Computed values

r2SCAN+rVV10 predicts that LaCo [R-3m] has a reflectance (450 nm) of 53 %, a reflectance (550 nm) of 56 %, a reflectance (633 nm) of 52 % and a reflectance (650 nm) of 52 %.

r²SCAN gives AlGaNi4Zr2 [P-3m1] a reflectance (450 nm) of 50 %, a reflectance (550 nm) of 45 %, a reflectance (633 nm) of 42 % and a reflectance (650 nm) of 41 %.

r²SCAN gives InPt15Mg4 [P4/mmm] a reflectance (450 nm) of 66 %, a reflectance (550 nm) of 67 %, a reflectance (633 nm) of 62 % and a reflectance (650 nm) of 62 %.

r²SCAN predicts that Mo5V6Nb [Cmmm] has a reflectance (450 nm) of 57 %, a reflectance (550 nm) of 61 %, a reflectance (633 nm) of 60 % and a reflectance (650 nm) of 60 %.

r²SCAN gives Al2ZnCa [Cmcm] a reflectance (450 nm) of 63 %, a reflectance (550 nm) of 61 %, a reflectance (633 nm) of 62 % and a reflectance (650 nm) of 61 %.

r²SCAN gives Zn7PdBa2 [P-4m2] a reflectance (450 nm) of 60 %, a reflectance (550 nm) of 63 %, a reflectance (633 nm) of 70 % and a reflectance (650 nm) of 71 %.

r²SCAN gives Pd5LaP2 [Immm] a reflectance (450 nm) of 44 %, a reflectance (550 nm) of 42 %, a reflectance (633 nm) of 48 % and a reflectance (650 nm) of 48 %.

r²SCAN gives RhMnCaSi2 [I-4m2] a reflectance (450 nm) of 44 %, a reflectance (550 nm) of 50 %, a reflectance (633 nm) of 51 % and a reflectance (650 nm) of 52 %.

r2SCAN+rVV10 predicts that HgSbP [P3m1] has a reflectance (450 nm) of 70 %, a reflectance (550 nm) of 65 %, a reflectance (633 nm) of 58 % and a reflectance (650 nm) of 58 %.

r²SCAN predicts that TaPt2Cu [Pmmn] has a reflectance (450 nm) of 54 %, a reflectance (550 nm) of 52 %, a reflectance (633 nm) of 54 % and a reflectance (650 nm) of 54 %.

r2SCAN+rVV10 predicts that NiNbTe5 [Cmcm] has a reflectance (450 nm) of 41 %, a reflectance (550 nm) of 45 %, a reflectance (633 nm) of 48 % and a reflectance (650 nm) of 48 %.

r²SCAN gives ordered LaIn1.5Ga0.5 [Pmm2] a reflectance (450 nm) of 48 %, a reflectance (550 nm) of 43 %, a reflectance (633 nm) of 47 % and a reflectance (650 nm) of 47 %.

r²SCAN predicts that Al2Ga5Zn4 [Immm] has a reflectance (450 nm) of 87 %, a reflectance (550 nm) of 86 %, a reflectance (633 nm) of 85 % and a reflectance (650 nm) of 85 %.

r²SCAN predicts that Sr3Ni2Cu2As4 [P-3m1] has a reflectance (450 nm) of 33 %, a reflectance (550 nm) of 34 %, a reflectance (633 nm) of 27 % and a reflectance (650 nm) of 28 %.

r²SCAN predicts that Ca4IrSn8 [Pmm2] has a reflectance (450 nm) of 53 %, a reflectance (550 nm) of 60 %, a reflectance (633 nm) of 67 % and a reflectance (650 nm) of 68 %.

r²SCAN gives TiCo3Ir2Al2 [P-4m2] a reflectance (450 nm) of 52 %, a reflectance (550 nm) of 53 %, a reflectance (633 nm) of 56 % and a reflectance (650 nm) of 55 %.

r²SCAN predicts that FeCrLaC2 [I-4m2] has a reflectance (450 nm) of 43 %, a reflectance (550 nm) of 45 %, a reflectance (633 nm) of 53 % and a reflectance (650 nm) of 53 %.

r2SCAN+rVV10 gives Bi2In2Au2Pt [C2/m] a reflectance (450 nm) of 67 %, a reflectance (550 nm) of 70 %, a reflectance (633 nm) of 69 % and a reflectance (650 nm) of 69 %.

r²SCAN gives ZnAu5Pd4 [P4/mmm] a reflectance (450 nm) of 55 %, a reflectance (550 nm) of 59 %, a reflectance (633 nm) of 65 % and a reflectance (650 nm) of 66 %.

r²SCAN gives FeAl [Imma] a reflectance (450 nm) of 45 %, a reflectance (550 nm) of 46 %, a reflectance (633 nm) of 47 % and a reflectance (650 nm) of 49 %.

r²SCAN predicts that GaRh5Sc4 [P4/mmm] has a reflectance (450 nm) of 33 %, a reflectance (550 nm) of 45 %, a reflectance (633 nm) of 52 % and a reflectance (650 nm) of 53 %.

r²SCAN predicts that AlNiLa [P21/c] has a reflectance (450 nm) of 51 %, a reflectance (550 nm) of 51 %, a reflectance (633 nm) of 50 % and a reflectance (650 nm) of 50 %.

r²SCAN gives Zr5Ge2 [C2/c] a reflectance (450 nm) of 49 %, a reflectance (550 nm) of 50 %, a reflectance (633 nm) of 51 % and a reflectance (650 nm) of 51 %.

r²SCAN predicts that WPt12Zn3 [P4/mmm] has a reflectance (450 nm) of 61 %, a reflectance (550 nm) of 64 %, a reflectance (633 nm) of 67 % and a reflectance (650 nm) of 68 %.

r²SCAN predicts that IrTc3 [P63/mmc] has a reflectance (450 nm) of 69 %, a reflectance (550 nm) of 60 %, a reflectance (633 nm) of 57 % and a reflectance (650 nm) of 57 %.

r²SCAN gives ZnCuLa [P-62m] a reflectance (450 nm) of 59 %, a reflectance (550 nm) of 59 %, a reflectance (633 nm) of 62 % and a reflectance (650 nm) of 62 %.

r²SCAN predicts that MnPd3 [I4/mmm] has a reflectance (450 nm) of 62 %, a reflectance (550 nm) of 60 %, a reflectance (633 nm) of 59 % and a reflectance (650 nm) of 59 %.

r²SCAN gives CuRh2Hf3 [P4/mmm] a reflectance (450 nm) of 32 %, a reflectance (550 nm) of 50 %, a reflectance (633 nm) of 59 % and a reflectance (650 nm) of 61 %.

r²SCAN predicts that CuSnSbS4 [Imma] has a reflectance (450 nm) of 42 %, a reflectance (550 nm) of 35 %, a reflectance (633 nm) of 32 % and a reflectance (650 nm) of 31 %.

r2SCAN+rVV10 gives Tl2GeAs2Te6 [P-3] a reflectance (450 nm) of 47 %, a reflectance (550 nm) of 41 %, a reflectance (633 nm) of 41 % and a reflectance (650 nm) of 41 %.

r²SCAN gives ZnCu8Y3 [R3m] a reflectance (450 nm) of 49 %, a reflectance (550 nm) of 55 %, a reflectance (633 nm) of 56 % and a reflectance (650 nm) of 57 %.

r²SCAN predicts that Ga2ZnRh2 [P4/mbm] has a reflectance (450 nm) of 43 %, a reflectance (550 nm) of 48 %, a reflectance (633 nm) of 45 % and a reflectance (650 nm) of 45 %.